Simulation summary

Task: estimate the hybrid DFT (HSE06) result for La2FeZnO6 (space group R-3).
Answer: largest atomic spin magnetic moment 1.903 μB

Task: estimate the MVS result for Cr1 F6 W1 (space group R-3).
Answer: largest atomic spin magnetic moment 2.713 μB